First-principles data

Compound & Space group & Method & Birefringence magnitude & Optical index n \\
\hline
strontium yttrium oxide & Pnma, #62 & r2SCAN, of the electrons alone, at long wavelengths & 0.048 & 1.963 \\